First-principles data

Randomly placed Si vacancies in CoSi2 [Fm-3m] (12.1 per 100 lattice sites, or 18% of the Si sites, begun with parallel moments) was studied in DFT-PBEsol (remark: the lattice partly rebuilt itself on relaxing; a cell changed shape, which a film might not allow; not fully relaxed), where its rough share of the projected density of states at the Fermi level (on Co) equals 84 % and its rough share of the projected density of states at the Fermi level (on Si) equals 16 %. Randomly placed Hf atoms on Mo sites in Mo [Im-3m] (3.0 per 100 lattice sites) was studied in r2SCAN on PBEsol geometries, where its rough share of the projected density of states at the Fermi level (on Mo) equals 98 % and its rough share of the projected density of states at the Fermi level (on Hf) equals 2 %. Within r2SCAN on PBEsol geometries, Ru50Mo50 in the amorphous state (melt-quenched) (remark: a learned potential made the glass) is found to have a rough share of the projected density of states at the Fermi level (on Ru) of 53 % and a rough share of the projected density of states at the Fermi level (on Mo) of 47 %. Randomly distributed In_Al substitutional defects in Al [Fm-3m, No. 225] (5.8 per 100 lattice sites) was studied in r2SCAN on PBEsol geometries, where its rough share of the projected density of states at the Fermi level (on Al) equals 83 % and its rough share of the projected density of states at the Fermi level (on In) equals 17 %.